compound	space group	system	theory	remark	result	measured
K2Sn2PSb	P3m1	-	HSE06 hybrid DFT	-	calculated smallest direct gap 0.539 eV	-
Zn5S4Se	Cm	-	HSE06 hybrid DFT	-	calculated smallest direct gap 2.951 eV; hole mass (harmonic mean over directions) 0.417 m_e	-
rhombohedral Sn3TeSe5	R3	(0001)-plane biaxial strain: -1.5%	r2SCAN+rVV10+SOC	-	calculated smallest direct gap 0.785 eV	-
triclinic Pt2IBr3	P1	-	HSE06 hybrid DFT	-	calculated smallest direct gap 2.482 eV	-
hexagonal Y2CN2O2	P63/mmc	-	HSE06 hybrid DFT	-	calculated smallest direct gap 5.215 eV	-
monoclinic RbTlPdF3Br	Pm	(001)-plane biaxial strain: +1%	rVV10	-	calculated smallest direct gap 1.263 eV	-
Cs2NaLiSe2	P-4m2	-	M11	-	calculated smallest direct gap 7.451 eV	-
cubic NaMgSb	F-43m	-	HSE06 hybrid DFT	-	calculated smallest direct gap 1.772 eV	-
rhombohedral InGaAs2	R3m	using the InGaP2 cell parameters	HSE06 hybrid DFT	-	calculated smallest direct gap 1.106 eV	unstrained Ga0.5In0.5As (alloy, F-43m): band gap = 0.81 eV
monoclinic PbCdSn2Se4	C2/m	(010)-plane biaxial strain: +3%	DFT (PBEsol)	doubtful: the gap is so narrow that the bands may be crossed or inverted	calculated smallest direct gap 0.409 eV	-
orthorhombic Y2Se2Te	Immm	using the Sc2Se2Te cell parameters	GAM	-	calculated smallest direct gap 1.573 eV	-
BaBi2O4	C2/m	+2.4% biaxial strain in the (100) plane, other dimensions held	HSE06+D3(BJ)	-	calculated smallest direct gap 3.727 eV; energy relative to the unstrained cell 6.059 meV/atom; mean in-plane stress, positive in tension 2.091 GPa	-
monoclinic AlIn3P3Sb	Pm	+1.2% [100] uniaxial strain	PBE0	-	calculated smallest direct gap 1.474 eV	-
orthorhombic Pb2AlNbO6	Pmm2	-	r2SCAN meta-GGA	-	calculated smallest direct gap 2.090 eV	-
Li5CuO4	C2/m	-1.5% biaxial strain in the (100) plane	HSE06 hybrid DFT	-	calculated smallest direct gap 3.180 eV; energy relative to the unstrained cell 2.350 meV/atom; mean in-plane stress, positive in tension -2.727 GPa	-
rhombohedral LaRhH6	R-3m	-	DFT (PBEsol)	-	calculated smallest direct gap 2.081 eV	-